Simulation summary

Within LDA, PtBe2 (Fddd, #70) (compare: mixture) is found to have a DFT-LDA bandgap Eg of 0.00 eV.
Sr2IrTaO6 (I4/m, #87) was studied in r²SCAN, where its ρ equals 8.47 g/cm3, its formation energy with respect to competing phases equals 12 meV per atom and its atomization energy per atom equals 6.25 eV per atom.
Within r²SCAN, GdAl2Ge2 (P-3m1, #164) is found to have a formation enthalpy of -0.48 eV per atom.
LaMn4Th3N8 (P4/mmm, #123) was studied in r²SCAN, where its formation enthalpy equals -1.37 eV per atom.